DFT results

compound, symmetry, case, method, remark, result
AlIn₃N₃Sb, "P3m1, #156", keeping the In₃AlN₃As lattice, rMS-RPBEl, -, electronic density of states near the Fermi level (within about 0.2 eV) 0.104 states/eV per atom
Mg₂O₃S₃ScW, "P1, #1", -, vdW-DF-cx, "doubtful: a missing or small moment may come from starting with too little spin, or none", electronic density of states near the Fermi level (within about 0.2 eV) 0.330 states/eV per atom
AlB2-type B₂Hf, -, -1.5% uniaxial deformation along [112̄0], MN12-SX, -, electronic density of states near the Fermi level (within about 0.2 eV) 0.082 states/eV per atom
Er2PdAg, P4/mmm, -, MS1, -, electronic density of states near the Fermi level (within about 0.2 eV) 2.142 states/eV per atom; degree of spin polarisation around EF -70.50 %; max. atomic spin moment ms 2.756 μB